First-principles data

Formula  Symmetry  System  Method  Remark  Result
InGaZnO4  P2/m  Li on Zn's site next to Zn on Ga's site, with its cations ordered, in its lowest form at each charge  HSE06 hybrid DFT  not checked against measurements  ε(0/-) − E_v 0.69 eV; dε(0/-1)/dP, referenced to the VBM -29 meV/GPa; pressure coefficient of the (0/-1) transition level relative to the conduction band, as depth below the CBM 52 meV/GPa
quartz (silicon dioxide)  P3_221, no. 154  C substituting for Si, net magnetization 1 μB (q = -1), 0 μB (q = -2)  r2SCAN meta-GGA  it has rearranged away from the named sites; one charge is never the lowest (negative U); the same atoms are lower as another defect; a lower electronic state was found; such values missed their lab check  spectral width of the emission at T = 0 K (h⁺ capture, initial q = -2) 0.69 eV